Calculated properties

- pristine Ru(0001), reaction C2F3O2* → C2F3O* + O* at a full inhibitor layer of CF3COOH (bound by CF3COOH → C2O2F3* + ½ H2; 6.3 per nm²), in-plane cell area 1.57 nm²: transition-state theory on optB88-vdW//r²SCAN+rVV10 (remark: r2SCAN+rVV10 missed its lab check on layers' densities and losses; faster ways of decomposing weren't searched; the loss may only thin the layer; the product can fall back, so it assumes a further step that takes 1 s; the products may lie far above their lowest places; with estimated vibrations) log10(r_net / s⁻¹) per site at 150 °C, competing reactions neglected -10.0, log10(r_net / s⁻¹) per site at 250 °C, competing reactions neglected -8.1, log10(r_net / s⁻¹) per site at 350 °C, competing reactions neglected -6.9